HSE06 on r2SCAN geometries predicts that an O atom (bonded to 2 In and 1 Ga; to 2 In and 2 Ga without the defect; 3.03 Å from the defect) at an O vacancy holding one H (charge +1; as H on metal; the missing O was bonded to 1 In, 1 Ga and 1 Zn; nearest metals Ga at 2.0 Å, Zn at 2.0 Å, In at 2.2 Å, In at 3.2 Å and In at 3.3 Å) in amorphous oxide with a metal composition of In:Ga:Zn = 4:2:3 (remark: such values missed their lab check; a learned potential made the glass; includes a lasting rearrangement of the glass) has a ¹⁷O C_Q of 4.80 MHz.